DFT results

When the reaction Mo((CH3)3CN)2(N(CH3)2)2* + H* → Mo((CH3)3CN)2(N(CH3)2)* + HN(CH3)2* on Si-terminated tetragonal MoSi2(112) precovered with 4.8 H per nm² (1.65 nm² surface supercell) is calculated with rev-vdW-DF2 (remark: the surface itself rearranges), the molybdenum-nitrogen distance in the activated complex (bond being broken) is 3.80 Å, the nitrogen-hydrogen distance in the activated complex (bond being formed) is 1.51 Å, the magnitude of the imaginary vibrational wavenumber at the saddle point, slab kept rigid is 1079 cm⁻¹, the net QTAIM charge on the adsorbate in the transition state is -0.77 e and the ΔZPE‡ (forward) is -0.10 eV.